First-principles data

## amorphous TiO2 surface with an OH density of 4.1 nm⁻², reaction [C2H5O]* + Ru(EtCp)2 → EtCp* + [C2H5O]Ru(EtCp) (Ru(EtCp)2 = bis(ethylcyclopentadienyl)ruthenium) at a full inhibitor layer of ethanol (bound by EtOH + OH* → C2H5O* + H2O; 4.1 per nm²), less one molecule per cell,, 1.46 nm² slab cell, gas phase at 10 Pa
transition-state theory on optB88-vdW//r2SCAN+rVV10 results
remark: not checked against measurements; from a constrained structure, not a true saddle; one patch of a glass that a learned potential made; the constraint may raise the top; the products lie above the transition state; with estimated vibrations
log10 of the rate constant from the adsorbed state in s⁻¹ at 250 °C: -11.8

## methylated a-SiO2 representing SiOCH, with surface densities of 2.8 nm⁻² for Si-CH3 and 1.4 nm⁻² for OH, reaction O-H* + HfCpCl3 → O-HfCl3* + CpH (HfCpCl3 = trichloro(cyclopentadienyl)hafnium), 1.45 nm² slab cell, gas phase at 10 Pa
transition-state theory on optB88-vdW//r2SCAN+rVV10 results
remark: r2SCAN+rVV10 missed its lab check on sticking probabilities; one patch of a glass that a learned potential made; the slab may have a lower form; with estimated vibrations
log10 of the rate constant from the adsorbed state in s⁻¹ at 250 °C: 3.9

## β-Si3N4(0001) with 6.0 × 10¹⁴ cm⁻² OH and 6.0 × 10¹⁴ cm⁻² NH, reaction N-H* + Ru(dmpd)2 → N-Ru(dmpd)* + Hdmpd (Ru(dmpd)2 = bis(2,4-dimethylpentadienyl)ruthenium), 1.50 nm² slab cell, gas phase at 10 Pa
transition-state theory on ωB97M-V//r2SCAN+rVV10 results
remark: r2SCAN+rVV10 missed its lab check on sticking probabilities; a higher saddle may lie on the way; the slab has a lower form; with estimated vibrations
log10 of the rate constant from the adsorbed state in s⁻¹ at 250 °C: -10.2

## Ru (0001), bare, reaction Ru(chd)(CO)3 → C9H7O3Ru* + H* (by C-H scission; Ru(chd)(CO)3 = tricarbonyl(1,3-cyclohexadiene)ruthenium) at a full inhibitor layer of (dimethylamino)trimethylsilane (bound by SiMe3(NMe2) → SiC5H14N* + ½ H2; 1.9 per nm²), 1.57 nm² slab cell, gas phase at 10 Pa
transition-state theory on rev-vdW-DF2//r2SCAN+rVV10 results
remark: not checked against measurements; from a constrained structure, not a true saddle; the inhibitors move aside, over an unknown barrier; the top may be a constrained point on the way into the layer; with estimated vibrations
log10 of the rate constant from the adsorbed state in s⁻¹ at 250 °C: 0.4